Computed values

When MoOCl4/Si2Cl6/H2 thermal ALD of Mo5Si3 (dosed in that order) on Si-terminated Mo5Si3(110) (doses: 10 Pa for 2 s then 100 Pa for 10 s then 100 Pa for 10 s, with 5 s purges) is calculated with a mean-field microkinetic model on optB88-vdW//rev-vdW-DF2 (worse than guessing on published processes) (remark: this model missed its lab check; some by-products' volatility is assumed; saturation is unsure, as dense layers rebuild the surface; etching; that may be false, as this functional puts deposition too far uphill; etching may be this functional's error), the net Mo gain per ALD cycle at a substrate temperature of 400 °C is -1.2 atoms/nm² and the net Si gain per ALD cycle at a substrate temperature of 400 °C is -0.73 atoms/nm².
We ran a mean-field microkinetic model on RPBE//rev-vdW-DF2 (worse than guessing on published processes) on thermal ALD of MoSi2 on Si-terminated hexagonal MoSi2(10-11) from MoH2Cp2, then SiCl4, then H2 (doses: 10 Pa for 2 s then 100 Pa for 10 s then 100 Pa for 10 s, with 5 s purges) (remark: this model missed its lab check; growth from the precursor alone may be false; the model has no sink for the precursor's carbon, so any that stays limits growth; no growth of MoSi2; that may be false, as this functional puts deposition too far uphill) and found that its net Mo gain per ALD cycle at a substrate temperature of 400 °C is 0.00 atoms/nm² and its net Si gain per ALD cycle at a substrate temperature of 400 °C is 0.00 atoms/nm².